First-principles data

According to LDA, the (100) surface of TaTiSi2 in Cmmm (10.5 Å film) has a near-Fermi-level density of states (DOS, window half-width ≈ 0.2 eV) of 0.641 states/eV per atom.

According to PBE, hcp Au has a near-Fermi-level density of states (DOS, window half-width ≈ 0.2 eV) of 0.299 states/eV per atom and an average v$_F$ of 12.96 10⁵ m/s.

At the r2SCAN level, the (0 1 0) facet of CoV$_2$Se$_4$ (cobalt vanadium selenide) in C2/m (film thickness 6.7 Å) shows a near-Fermi-level density of states (DOS, window half-width ≈ 0.2 eV) of 0.652 states/eV per atom.

According to PBE, SrAg$_4$As$_2$ (strontium silver arsenide) in R$\bar{3}$m has a near-Fermi-level density of states (DOS, window half-width ≈ 0.2 eV) of 0.104 states/eV per atom.

At the LDA level, the (0 0 1) facet of ruthenarsenite (RuAs) (film thickness 12.7 Å) shows a near-Fermi-level density of states (DOS, window half-width ≈ 0.2 eV) of 0.764 states/eV per atom.

According to r2SCAN, the (1 1 0) facet of HfZrC$_2$ (hafnium zirconium carbide) in P4/mmm (film thickness 7.0 Å) has a near-Fermi-level density of states (DOS, window half-width ≈ 0.2 eV) of 0.152 states/eV per atom.

According to PBE, a (001)-cut slab of Ta$_3$GeSi$_5$ (t$_{film}$ ≈ 13 Å, surface ∥ parent {0001}_hex, Ga replacing the outermost Si) has a near-Fermi-level density of states (DOS, window half-width ≈ 0.2 eV) of 0.479 states/eV per atom.

At the PBE level, the (11$\bar{2}$0) facet of WMo$_3$N$_4$ (tungsten molybdenum nitride) in P$\bar{6}$m2 (film thickness 4.3 Å) shows a near-Fermi-level density of states (DOS, window half-width ≈ 0.2 eV) of 0.480 states/eV per atom.

At the WC level, a (110)-cut slab of InP (indium phosphide) (~10 Å thick) shows a near-Fermi-level density of states (DOS, window half-width ≈ 0.2 eV) of 0.520 states/eV per atom.

According to PBE+D3(BJ), the (001) surface of In in I4/mmm (10.8 Å film) (remark: doubtful) has a near-Fermi-level density of states (DOS, window half-width ≈ 0.2 eV) of 0.613 states/eV per atom.

At the LDA level, an isolated sheet of TaSn$_2$S$_3$Se$_3$ in Cm (2 ML) shows a near-Fermi-level density of states (DOS, window half-width ≈ 0.2 eV) of 0.215 states/eV per atom.

At the WC level, a (010)-cut slab of FeSb$_2$ (iron antimonide) (roughly 13 Å in thickness, outermost Sb sites occupied by As) shows a near-Fermi-level density of states (DOS, window half-width ≈ 0.2 eV) of 0.651 states/eV per atom, a spin polarisation near the Fermi level of -34.68 % and a largest local spin magnetic moment μ$_{spin}$ of 1.412 μ_B.